Computed values

formula, symmetry, method, bulk modulus K [GPa]
triclinic Cd15AuO8Te8, P1, r2SCAN meta-GGA, 56
SrCo2F6, P-31m, r²SCAN+rVV10, 78
rhombohedral ordered Hf0.25Ti0.75N, R-3m, r2SCAN meta-GGA, 283
orthorhombic PtAsS, Pca21, r2SCAN meta-GGA, 114